Simulation summary

Formula  Symmetry  Case  Theory  Remark  E_form [eV]
Fe2CoPt3Ni2  Pmmm  neutral Co-on-Pt antisite (next to 4 Fe, 4 Ni and 4 Pt), 32-atom cell, from the pure elements  PBEsol  -  0.4
Hf3O8Sn  C2/m  neutral O vacancy (V(O)) (site 2 of 3), 36-atom supercell, referenced to the pure elements  optB88-vdW  doubtful: it includes the strain energy of another functional's geometry  4.8
AgY4  I4/m  neutral Y self-interstitial (Y(i)), Ag-rich case, periodic cell with 25 atoms  HSE06  doubtful: it includes the strain energy of another functional's geometry  2.5
CuMg2Sc  P4mm  neutral Cu vacancy (V(Cu)), 32-atom supercell, referenced to the pure elements  LDA  doubtful: it includes the strain energy of another functional's geometry  1.1
AlNiPdTi  F-43m  neutral Ni vacancy (V(Ni)), 32-atom supercell, referenced to the pure elements  r2SCAN  -  1.2
Al2Ga4P3Sb3  Pm  neutral Al-on-Ga antisite defect (Al(Ga)) (next to 3 P and 1 Sb), 24-atom supercell, referenced to the pure elements  PBEsol+D4  -  -0.2
AuCaCuLa  F-43m  neutral Au-on-La antisite defect (Au(La)), 32-atom supercell, referenced to the pure elements  r²SCAN+SOC  doubtful: it includes the strain energy of another functional's geometry  1.7
Cd4Hg2SSe5  R3  neutral F interstitial defect (F(i)), 24-atom supercell, referenced to the pure elements  r2SCAN  -  -1.8
MnPdO4  P21/c  neutral Mn-on-Pd antisite, 36-atom cell, from the pure elements  r2SCAN  -  -4.7
BaCaGa2Si2  P63/mmc  neutral Si vacancy (V(Si)), 36-atom supercell, referenced to the pure elements  LDA  doubtful: it includes the strain energy of another functional's geometry  1.7
Al2Y3  P4/mbm  neutral Al-on-Y antisite defect (Al(Y)) (6-fold site), Y-rich case, periodic cell with 30 atoms  rev-vdW-DF2  doubtful: it includes the strain energy of another functional's geometry  2.2
Al2Mg6Sr  P4/mmm  neutral B interstitial defect (B(i)), 72-atom supercell, referenced to the pure elements  OFR2  doubtful: it includes the strain energy of another functional's geometry  1.0
CsFH2Na2  Immm  neutral H vacancy (V(H)), 30-atom supercell, referenced to the pure elements  r²SCAN+D4  -  1.2
Sc12FeAl3  P4/mmm  neutral Fe-on-Al antisite (site 2 of 2), 32-atom cell, from the pure elements  PET-OMat-S (machine-learned potential)  -  1.8
CsCl-type ScZn  -  neutral Zn vacancy (V(Zn)), Sc-rich case, periodic cell with 32 atoms  LDA  doubtful: it includes the strain energy of another functional's geometry  1.1
CoHfP  Pnma  neutral Hf-on-Co antisite defect (Hf(Co)), 24-atom supercell, referenced to the pure elements  MACE-MPA-0 (machine-learned potential)  -  2.8
ordered ZnS0.6Te0.4  Cm  neutral Te vacancy (V(Te)) (site 2 of 2), 30-atom supercell, referenced to the pure elements  LDA  doubtful: it includes the strain energy of another functional's geometry  3.0
manganese(IV) chloride  P2/c  neutral Cl vacancy (V(Cl)) (1-fold site), Cl-rich case, periodic cell with 30 atoms  HSE06  doubtful: it includes the strain energy of another functional's geometry  -0.3
Sn2F3Cl  P213  neutral Sn vacancy (site 1 of 2), 24-atom cell, from the pure elements  r2SCAN  -  2.5
CoGa2Al6  P31m  neutral Ga vacancy, 54-atom cell, from the pure elements  r²SCAN+SOC  doubtful  1.6
Au7Pd3  C2/m  neutral Au-on-Pd antisite defect (Au(Pd)) (next to 10 Au and 2 Pd), Au-rich case, periodic cell with 30 atoms  r2SCAN  -  -0.1
Ga8NAs7  R3  neutral N-on-As antisite (site 2 of 3), 32-atom cell, from the pure elements  PBEsol+D3  -  -0.4
Ca2Cu2AsSb  P-6m2  neutral As interstitial, 24-atom cell, from the pure elements  MACE-MPA-0 (machine-learned potential)  -  1.3
Ni2Si2Sr  I4/mmm  neutral Si-on-Ni antisite defect (Si(Ni)), 25-atom supercell, referenced to the pure elements  PBEsol  -  0.5
Mo2Ir3B5  Imm2  neutral B vacancy (site 1 of 3), 50-atom cell, from the pure elements  PBEsol  -  1.6
As4Ca3Pd2  C2/m  neutral Ca vacancy (V(Ca)) (site 1 of 2), 36-atom supercell, referenced to the pure elements  HSE06  doubtful: it includes the strain energy of another functional's geometry  3.7
Pb7S4Se4Sn  P2/m  neutral Se vacancy (V(Se)), 32-atom supercell, referenced to the pure elements  PBEsol  doubtful  2.1
As2AuTi6  P31m  neutral As vacancy (V(As)), 27-atom supercell, referenced to the pure elements  r2SCAN  -  4.8
PdSbSe  P213  neutral Sb vacancy (V(Sb)), 24-atom supercell, referenced to the pure elements  PET-OMat-S (machine-learned potential)  -  1.5
C5Hf2Ta2W  R-3m  neutral C vacancy (V(C)) (next to 3 Ta and 3 W), 40-atom supercell, referenced to the pure elements  HSE06  doubtful: it includes the strain energy of another functional's geometry  -0.6
Cu2MgO8P2  P1  neutral Cu vacancy (V(Cu)) (site 2 of 2), 26-atom supercell, referenced to the pure elements  r2SCAN  -  3.9
RhV8  I4/mmm  neutral Rh-on-vanadium antisite defect (Rh(V)) (next to 8 V), Rh-rich case, periodic cell with 27 atoms  r²SCAN+rVV10+SOC  doubtful: it includes the strain energy of another functional's geometry  -1.6